[PBEsol] Nb3ZrC4 (R-3m, #166), (0001) in-plane biaxial strain of +2%: mean atomic volume = 11.7 A^3/atom
[SCAN] WTe2, nanosheet: conduction band minimum below the vacuum level = 3.60 eV
[PBE] Ge2TeSe (R3m), -2% biaxial strain in the (0001) plane: computed energy gap = 0.31 eV
[SCAN] Al2ScGa3N6 (P31m, #157), (0001) in-plane biaxial strain of +1%: electron band mass = 0.23 m0